[DFT-r2SCAN] RuAsTe (P-1): lattice constant a = 6.328 Å, lattice constant b = 6.394 Å, lattice constant c = 6.439 Å
[DFT-PBEsol] Sc5Ti3N8 (R-3m), In substituting for Sc (site 3 of 3), 1 in 10: substitution energy = 5.68 eV
[DFT (LDA)] γ-tungsten trioxide, Zr_{W} center (site 2 of 2), 1 in 8 (remark: doubtful: it includes the strain energy of another functional's geometry): substitution energy = 1.21 eV
[DFT-PBEsol] MgHf2Ni9 (P4/mmm), Ti substituting for Hf, 1 in 8: density of states within about 0.4 eV of the Fermi level = 0.877 states/eV per atom, spin polarisation near the Fermi level = -19.72 %, net spin moment of the cell = 4.165 μB, largest spin moment on one atom = 0.347 μB
[DFT-r2SCAN] Nb3Ni (Pm-3n), Cu_{Ni} center, 1 in 8: substitution energy = 0.52 eV
[PBEsol+SOC] wurtzite InAs (P63mc), Ta substituting for In, 4.17% Ta (remark: doubtful: the moment doesn't fit the electron count, so bands are partly filled on this k-mesh): net spin moment of the cell = 1.727 μB, largest spin moment on one atom = 0.852 μB, largest orbital moment on one atom, in size = 0.152 μB
[DFT-r2SCAN] Ca4O3F2 (C2/m), (110) surface, 12.6 Å film: calculated smallest direct gap = 2.791 eV
[N12] RaPo3 (P4/mbm): calculated widest gap near the Fermi level = 0.522 eV, calculated gap between filled and empty levels = 0.522 eV
[DFT-HSE06] Y2Pd2In (P4/mbm), Ni substituting for Pd, 1 in 12: substitution energy = 1.25 eV
[HISS] Nb5Mo (110) (P4/mmm), 9.2 Å film (remark: doubtful: it includes the strain energy of another functional's geometry): surface energy = 2.51 J/m²
[PET-OMat-S (machine-learned potential)] TaW7 (Pm-3), Zr substituting for Ta, 1 in 8: substitution energy = 0.98 eV
[DD-PBE0] 2H-ScCuO2 (P63/mmc), Lu substituting for Sc, 5.56% Lu: calculated widest gap near the Fermi level = 3.849 eV, calculated gap between filled and empty levels = 3.849 eV [measured: undoped ScCuO2 (phase not stated): optical gap 3.3 eV]
[r²SCAN+SOC] Ti3Ru (110) (P4/mmm), 6.4 Å film: density of states within about 0.2 eV of the Fermi level = 1.035 states/eV per atom
[DFT-r2SCAN] Cu3Al (P63/mmc): calculated band gap = 0.00 eV
[DFT-r2SCAN] Ti5Ge3 (P63/mcm), Li substituting for Ge, 16.7% Li: lattice constant a = 7.541 Å, lattice constant c = 5.209 Å, mean distance from the doped site to its 11 nearest neighbours = 2.762 Å, change in volume per atom = 0.043 %
[DFT-HSE06] Ca2RuGa3 (10-10) (P63/mmc), 14.2 Å film: density of states within about 0.2 eV of the Fermi level = 0.454 states/eV per atom
[DFT-PBEsol] K2NH5 (Cm): static permittivity = 6.6
[DFT-r2SCAN] Cu3AsTe4 (Pmn21): lattice constant a = 8.421 Å, lattice constant b = 7.234 Å, lattice constant c = 6.947 Å, density = 6.089 g/cm³, mean distance to the nearest neighbour = 2.555 Å, shortest distance between two atoms = 2.530 Å
[rVV10] Hf2S3Se (Pm), 2D sheet, 1 layer: calculated band gap = 0.99 eV
[mBEEF] ScIr2Ga4 (R-3m), Sn_{Ga} center (10-fold site), 1 in 16: density of states within about 0.4 eV of the Fermi level = 0.428 states/eV per atom
[r²SCAN+SOC] MgSc14Hf (P4/mmm), neutral V_{Sc} center (site 5 of 5), 32-atom cell, from the pure elements (remark: doubtful: it includes the strain energy of another functional's geometry): defect formation energy = 1.96 eV
[DFT-r2SCAN] Ga2TeSe, neutral Ga-on-Te antisite in a sheet, 32-atom cell (remark: doubtful): ionization potential = 5.01 eV
[DFT-HSE06] Ti4RhAg, (110)-oriented film, about 8 Å thick (remark: doubtful: the cells may be in different spin or electronic states, so their differences needn't come from the stated change): work function = 4.05 eV
[MACE-MPA-0 (machine-learned potential)] PbTiAlSnO6 (Pm) (remark: doubtful: it relaxed to a cell whose proportions differ from the given one's by over 8%): transverse speed of sound in a polycrystal = 2.544 km/s, elastic Debye temperature = 356.8 K
[DFT-r2SCAN] dihafnium sulfide (P-3m1): volume = 19.3 Å³ per atom
[DFT-PBEsol] Ti7PtC5 (Cm), close pair: density of states within about 0.4 eV of the Fermi level = 0.516 states/eV per atom, interaction energy of the pair (negative for attraction) = 0.825 eV
[DFT-HSE06] lanthanum fluorosulfide (11-20) (P-6m2), 12.3 Å film: calculated band gap = 2.82 eV [measured: bulk LaSF (tetragonal, PbFCl type, P4/nmm): optical gap 3.0 eV (diffuse reflectance)]
[DFT-HSE06] Cu2ZrF8 (101) (I422), 4.7 Å film (remark: doubtful: two programs disagree under PBEsol): calculated band gap = 4.55 eV
[SOGGA] Pt3Al (Pm-3m), Pb_{Al} center, 1 in 8: density of states within about 0.4 eV of the Fermi level = 0.551 states/eV per atom
[DFT-HSE06] MgHgZn4S6 (P3m1), neutral V_{S} center (site 2 of 6), 36-atom cell, from the pure elements: defect formation energy = 3.94 eV
[DFT-r2SCAN] MgPd2Ga (Fm-3m): lattice constant a = 6.199 Å, density = 8.556 g/cm³, mean distance to the nearest neighbour = 2.684 Å, shortest distance between two atoms = 2.684 Å
[PBEsol+D3(BJ)] InGaSSe2 (R3m), 2D sheet, 1 layer (remark: doubtful): ionization potential = 4.75 eV